bare zinc-blende ZnS(110), Cl atom (in Cl3Si; bonded to Si; one of 2 alike) of reacted SiCl4 (split into Cl3Si (on S and Zn) and Cl (on Zn)), 0.82 nm⁻² coverage
functional: PBEsol ΔSCF on r2SCAN+rVV10 geometries
remark: its lab check passed, but had no case like this; other products may be lower
core-level Cl 2p3/2 binding energy (from the vacuum level of the adsorbate-free surface, calibrated to one measured line): 205.06 eV

initially adsorbate-free anatase TiO2(001) with 0.8 O per nm² swapped for S, A = 1.28 nm² per surface cell
functional: rev-vdW-DF2//r2SCAN+rVV10
remark: the starting surface has a lower form
shift of the vacuum level from the unmodified surface (against the potential deep in the slab): 0.30 eV

fluorine-on-oxygen substitutional defect in InGaZnO4 (amorphous), EF at CBM, vs. ½F2 and ½O2, original O-site coordination: 1 Ga (1.83 Å) + 2 Zn (1.93, 1.96 Å)
functional: HSE06
remark: a learned potential made the glass; not checked against measurements; one site in one model; includes a lasting rearrangement of the glass
formation energy (charge +1): -1.37 eV

hydroxylated monoclinic ZrO2(-111), with 4.5 bridging OH per nm², B atom (in BCl2; bonded to 2 Cl, and to 2 O of the surface) of the adsorbed product of the step O-H* + BCl3 → O-BCl2* + HCl, coverage 0.75 per nm²
functional: r2SCAN ΔSCF on r2SCAN+rVV10 geometries
remark: its lab check passed, but had no case like this; the product may have lower forms
core-level B 1s binding energy (from the vacuum level of the adsorbate-free surface, calibrated to one measured line): 196.91 eV